DFT results

With hybrid DFT (HSE06), we obtain for PbRh<sub>2</sub>Y<sub>2</sub>Si [Imma] a polycrystalline longitudinal sound velocity of 4.383 km s⁻¹, an aggregate shear-wave velocity V<sub>S</sub> of 2.480 km s⁻¹ and a Debye temperature Θ<sub>D</sub> from the average sound velocity of 297.7 K.

With MACE-MPA-0 (machine-learned potential), we obtain for ordered Ga<sub>0.5</sub>Al<sub>0.25</sub>In<sub>0.25</sub>As<sub>0.75</sub>Sb<sub>0.25</sub> [Cm] a polycrystalline longitudinal sound velocity of 4.306 km s⁻¹, an aggregate shear-wave velocity V<sub>S</sub> of 2.333 km s⁻¹ and a Debye temperature Θ<sub>D</sub> from the average sound velocity of 260.0 K.

Calculations on ordered Ba<sub>0.25</sub>Sr<sub>0.75</sub>S<sub>0.25</sub>Se<sub>0.75</sub> [Pmmm] with DFT (PBEsol) yield a polycrystalline longitudinal sound velocity of 4.257 km s⁻¹, an aggregate shear-wave velocity V<sub>S</sub> of 2.477 km s⁻¹ and a Debye temperature Θ<sub>D</sub> from the average sound velocity of 262.4 K.

Calculations on ZnPtV<sub>6</sub> [Pm-3] with MACE-MPA-0 (machine-learned potential) yield a polycrystalline longitudinal sound velocity of 5.261 km s⁻¹, an aggregate shear-wave velocity V<sub>S</sub> of 2.691 km s⁻¹ and a Debye temperature Θ<sub>D</sub> from the average sound velocity of 375.2 K.